DFT results

r2SCAN+D3(BJ) gives orthorhombic Ga2NP (space group Amm2, orthorhombic) an electronic density of states near the Fermi level (within about 0.4 eV) of 0.079 states/eV per atom.
PBE+D3(BJ) predicts that VNb3S4Se4 (space group P-3m1) (+1% biaxial strain in the (0001) plane) has an electronic density of states near the Fermi level (within about 0.4 eV) of 0.567 states/eV per atom, an electron spin polarization in an energy window around E_F of 5.01 %, an E_strained − E_unstrained of 1.762 meV/atom and an avg. in-plane stress (+ = tension) of 1.562 GPa.
RPBE predicts that tetragonal ordered Hf0.5Zr0.5C (space group P4/mmm, tetragonal) has an electronic density of states near the Fermi level (within about 0.4 eV) of 0.150 states/eV per atom.
PBEsol gives trigonal Pb3C2Ge (space group P3m1, trigonal) (under 2 GPa pressure) an electronic density of states near the Fermi level (within about 0.4 eV) of 0.241 states/eV per atom.
r2SCAN gives orthorhombic LaGdCuO4 (space group Cmcm, orthorhombic) an electronic density of states near the Fermi level (within about 0.4 eV) of 0.115 states/eV per atom, an electron spin polarization in an energy window around E_F of 2.90 % and a largest local magnetic moment (spin contribution) of 6.837 μB.
PBE predicts that monoclinic PbSi2S (space group Cm, monoclinic) (under 3 GPa pressure) has an electronic density of states near the Fermi level (within about 0.4 eV) of 0.303 states/eV per atom.
SCAN gives trigonal TiMo3Se4Te4 (space group P3m1, trigonal) (-2% isotropic strain within the (0001) plane) an electronic density of states near the Fermi level (within about 0.4 eV) of 0.307 states/eV per atom.
PBE gives trigonal SnSi7C4Ge4 (space group P3m1, trigonal) (+1.6% isotropic strain within the (0001) plane) an electronic density of states near the Fermi level (within about 0.4 eV) of 0.109 states/eV per atom.
r2SCAN gives monoclinic TaMo5N6 (space group C2/m, monoclinic) an electronic density of states near the Fermi level (within about 0.4 eV) of 0.394 states/eV per atom.
r2SCAN gives Ta3Nb5C8 (space group P3m1) an electronic density of states near the Fermi level (within about 0.4 eV) of 0.714 states/eV per atom.
PBE predicts that AgCuAs2S2 (space group Pmn21) (-3% biaxial strain in the (010) plane) has an electronic density of states near the Fermi level (within about 0.4 eV) of 0.079 states/eV per atom, an E_strained − E_unstrained of 11.62 meV/atom and an avg. in-plane stress (+ = tension) of -2.843 GPa.
PBEsol predicts that orthorhombic Zr3Ti4N7 (space group Immm, orthorhombic) (-2% isotropic strain within the (100) plane) has an electronic density of states near the Fermi level (within about 0.4 eV) of 0.373 states/eV per atom.
PBE gives tetragonal HfZrNb2O8 (space group P-4m2, tetragonal) (+1% isotropic strain within the (001) plane) (remark: doubtful: the average over energy may be far from the value at the Fermi level itself, and can even change the other way) an electronic density of states near the Fermi level (within about 0.4 eV) of 0.508 states/eV per atom.
PBEsol gives hexagonal Ta2Al3C4 (space group P6_3/mmc, hexagonal) (-2% isotropic strain within the (11-20) plane) an electronic density of states near the Fermi level (within about 0.4 eV) of 0.135 states/eV per atom, an E_strained − E_unstrained of 12.02 meV/atom and an avg. in-plane stress (+ = tension) of -8.749 GPa.
PBE+D3(BJ) gives TaW2MoS8 (space group Pmm2) (+4.5% shear strain between [100] and [001]) an electronic density of states near the Fermi level (within about 0.4 eV) of 0.220 states/eV per atom, an E_strained − E_unstrained of 9.749 meV/atom and a σ_shear of 3.960 GPa.
LDA predicts that orthorhombic Si7C9 (space group Pmm2, orthorhombic) has an electronic density of states near the Fermi level (within about 0.4 eV) of 0.065 states/eV per atom.